| compound | symmetry | case | theory | theoretical VBM–CBM gap [eV] |
|---|---|---|---|---|
| AlZnAu2La | I-4m2 | (100) surface, 4.2 Å film | r²SCAN+SOC | 0.00 |
| TaSi2C3 | P3m1 | - | r2SCAN | 0.00 |